Simulation summary

Crystal	Case	Method	Remark	Electronic energy of the product complex relative to the separated reactants [kJ/mol]
Si–Si bond cleavage by water in the Si cluster model Si(OH)3-SiH3 in the aqueous phase	1 further explicit water, in pure water, associative path	ωB97M-V/SMD//B3LYP-D4	this method missed its lab check	-134.0
acid-assisted Ge–Cl hydrolysis of Ge(OH)3-Cl in water (acid: H3O⁺)	3 additional explicit water molecules, 1 M etchant, associative mechanism	ωB97M-V/SMD//B3LYP-D4	this method missed its lab check; probably too high, as the hydronium must stay beside the bond	-23.9
H2O2-induced Zr–N bond breaking without O–O dissociation at an oxidized zirconium nitride surface in water (cluster model: ZrF3-NHZr(OH)3)	3 additional explicit H₂O, etchant at 1 mol L⁻¹, path starting with binding of the new group at the metal center	ωB97M-V/SMD//B3LYP-D4	this method missed its lab check; includes the metal's uptake of water; the metal may hold too few waters; forms with a further bridge, which can be much lower, were left out	-280.9
the aqueous cleavage of the Si-O bond of Si(OSiH3)(OH)2-OSiH3 (a cluster model of SiO2) by two HF	3 further explicit waters, etchant at 1 mol/L, its parts already together, associative path	ωB97M-V/SMD//B3LYP-D4	this method missed its lab check	-48.7
aqueous cleavage of the Si-N bond of Si(NH2)3-NHSiH3 (a cluster model of silicon nitride) by H2O2 (keeping its O-O bond)	3 additional explicit water molecules, 1 M etchant, associative mechanism	ωB97M-V/SMD//B3LYP-D4	this method missed its lab check	-99.5
Si(OH)3-NHSiH3 + H3O⁺ acid hydrolysis reaction in water (Si–N cleavage, silicon nitride cluster model)	3 additional explicit water molecules, 1 M etchant, associative mechanism	ωB97M-V/SMD//B3LYP-D4	this method missed its lab check	-105.8
aqueous cleavage of the Hf-N bond of Hf(NH2)3-NHHf(NH2)3 (a cluster model of a nitrogen-rich nitride of Hf) by H2O2 (keeping its O-O bond)	3 additional explicit H₂O, etchant at 1 mol L⁻¹, path starting with binding of the new group at the metal center	ωB97M-V/SMD//B3LYP-D4	this method missed its lab check; includes the metal's uptake of water; the metal may hold too few waters; forms with a further bridge, which can be much lower, were left out	-561.5
HF2⁻ attack on Zn(OH)(H2O)2–OSn(OH)3 with Zn–O bond rupture in water (molecular model of indium, gallium, zinc or tin oxides such as IGZO or ITO)	3 additional explicit H₂O, etchant at 1 mol L⁻¹, path starting with binding of the new group at the metal center	ωB97M-V/SMD//B3LYP-D4	this method missed its lab check; includes the metal's uptake of water; the metal may hold too few waters; forms with a further bridge, which can be much lower, were left out	-178.5
the aqueous cleavage of the Si-N bond of Si(NH2)(OH)2-N(SiH3)2 (a cluster model of silicon nitride) by water	3 further explicit waters, in pure water, associative path	ωB97M-V/SMD//B3LYP-D4	this method missed its lab check	-96.3
F⁻-induced Si–N bond scission in Si(NH2)2(OH)-NH2 (a cluster representing silicon nitride) in water	3 additional explicit water molecules, 1 M etchant, associative mechanism	ωB97M-V/SMD//B3LYP-D4	this method missed its lab check	-68.6
the aqueous cleavage of the Al-N bond of Al(OH)2(H2O)-NHAl(OH)2(H2O) (a cluster model of AlN) by H2O2 (keeping its O-O bond)	3 further explicit waters, etchant at 1 mol/L, a path on which the metal first binds the new group	ωB97M-V/SMD//B3LYP-D4	this method missed its lab check; includes the metal's uptake of water; the metal may hold too few waters; forms with a further bridge, which can be much lower, were left out	-99.6
aqueous-phase scission of the silicon–oxygen bond in Si(OH)3-OSi(OH)3 (a molecular model for SiO2) by the HF2⁻ ion	3 additional explicit water molecules, 1 M etchant, associative mechanism	ωB97M-V/SMD//B3LYP-D4	this method missed its lab check	-82.3
H3O⁺-assisted cleavage of the Si-O bond in the HSQ model cluster SiH(OH)2-OSiH3 by aqueous HF	1 M pre-complexed etchant, +3 explicit H2O, associative route	ωB97M-V/SMD//B3LYP-D4	this method missed its lab check	-57.1
aqueous-phase B–F bond cleavage in [B(OH)3-F]⁻ by H2O with assistance from HF	dissociative reaction path, 1 M etchant, 3 added explicit waters	ωB97M-V/SMD//B3LYP-D4	this method missed its lab check	-35.6
Ge-O bond cleavage in Ge(OH)3-OH by HCl in aqueous solution	1 M pre-complexed etchant, +3 explicit H2O, associative route	ωB97M-V/SMD//B3LYP-D4	this method missed its lab check	-48.6
the aqueous cleavage of the Si-N bond of Si(OH)3-NH2 (a cluster model of silicon nitride) by water (helped by H3PO4)	3 further explicit waters, etchant at 1 mol/L, associative path	ωB97M-V/SMD//B3LYP-D4	this method missed its lab check	-135.2